Q: What does r2SCAN + SOC give for As₂Ru₃Ti₂ in R3m, no. 160 (remark: The undoped crystal's own electrons and holes change the coefficient by 10 μV/K or more up to 10¹⁸ per cm³ at 600 K and up to 10¹⁹ at 900 K, and the second set's often at heavier doping and lower temperature too. Those values hang on the gap, and on giving electrons and holes the same relaxation time. r2SCAN usually makes a gap too narrow. HSE06 gives these bands a gap of 0.86 eV)?
A: The intrinsic σ/τ along the a axis at room temperature is 9.6e-05 ×10¹⁸ per Ω m s, the intrinsic σ/τ along the a axis at 600 K is 0.055 ×10¹⁸ per Ω m s, the intrinsic σ/τ along the a axis at 900 K is 0.65 ×10¹⁸ per Ω m s, the undoped electrical conductivity over relaxation time along the c axis at room temperature is 7.7e-05 ×10¹⁸ per Ω m s, the undoped electrical conductivity over relaxation time along the c axis at 600 K is 0.047 ×10¹⁸ per Ω m s and the undoped electrical conductivity over relaxation time along the c axis at 900 K is 0.53 ×10¹⁸ per Ω m s.